Calculated properties

formula	space group	case	theory	remark	result
Al atom dissolved interstitially in amorphous GeO$_2$	-	q = +1, mean over supercells	DD-PBE0 on r2SCAN geometries	not checked against measurements; a learned potential made the glass; a lower path may be missing	migration energy barrier to a distance of 10 Å, referenced to the lowest site 4.24 eV
surface-bound SiH$_3$F on silicon-terminated Mo$_5$Si$_3$(110)	-	-	RPBE//rev-vdW-DF2	the same calculation in rev-vdW-DF2 missed its lab check on binding energies	harmonic Gibbs free energy of adsorption at 10 Pa and 200 °C 0.57 eV; harmonic Gibbs free energy of adsorption at 10 Pa and 300 °C 0.82 eV; harmonic Gibbs free energy of adsorption at 10 Pa and 400 °C 1.06 eV
a-InGaZnO$_4$ (low density, 5.53 g/cc)	-	O atom (bonded to 2 In and 2 Ga at 1.90 to 2.39 Å), defect-free, melt-quenched sample 8	r2SCAN with semicore states	such values missed their lab check; a learned potential made the glass	¹⁷O quadrupole coupling constant (C_Q) 1.70 MHz
intermetallic Li$_4$Ba$_3$Sn$_8$	#12	r²SCAN geometry, b < c < a setting	r2SCAN + Boltzmann transport with a constant mean free path	this method missed its lab check; so anisotropic that a polycrystal's value can lie far from the mean	apparent carrier concentration from the magnitude of the mean Hall coefficient at 295 K 0.165 ×10²² cm⁻³; μ$_H$(295 K) per nm of mean free path 4.31 cm2/V·s
amorphous TiO2	-	reaction Ti-O + H2O → Ti-OH + H-O of one molecule with one Ti-O bond, at one 1.77 Å bond picked as typical, with the attacked Ti bonded to 6 O, and the leaving O to 2 Ti at an angle of 155° to the bond	r2SCAN+rVV10	this method missed its lab check on reaction energies; a learned potential made the glass; other bonds change too; the search is unsure in glasses with a metal; the attacked bond doesn't fully break	ΔG of reaction at 25 °C, 1 bar per gas 1.00 eV; ΔG of reaction at 400 °C, 1 bar per gas 1.66 eV; ΔG of reaction at 900 °C, 1 bar per gas 2.49 eV
monoclinic Ga$_2$O$_3$	-	fourfold-coordinated O site	r²SCAN	-	d(O–Ga) to the closest Ga atom 1.87 angstrom; O–Ga stretching force constant for the nearest Ga atom 10.5 eV/Å²; interatomic distance r_O–Ga (2nd nearest Ga) 2.01 angstrom; O–Ga stretching force constant for the 2nd nearest Ga atom 3.3 eV/Å²; distance from O to each of its 3rd to 4th closest Ga neighbors 2.08 angstrom; O–Ga stretching force constant for the 3rd to 4th nearest Ga atoms 1.2 eV/Å²
α-quartz SiO2	P3221	Tc on Si's site, in its lowest form at each charge	HSE06	the supercell may bias an open shell's anisotropy; not checked against measurements	lowest eigenvalue of the elastic dipole tensor in charge state +1, with the Fermi level at the VBM (positive for lattice expansion) -1.1 eV; elastic dipole tensor, middle principal component, q = +1, E$_F$ at VBM, positive if the defect expands the lattice 1.2 eV; elastic dipole tensor, max. principal value (q = +1, E$_F$ at VBM, > 0 for expansion) 2.5 eV
Ge-doped Mo(100) (one substitutional Ge in the topmost layer)	-	-	BEEF-vdW on rescaled rev-vdW-DF2 geometries	the same calculation in rev-vdW-DF2 missed its lab check on pure metals	energy to replace one molybdenum atom with germanium using the elemental solids as reservoirs -1.71 eV; segregation energy E$_{seg}$ with respect to the same type of site at a depth of 4.6 Å (negative if this site is favoured) -2.15 eV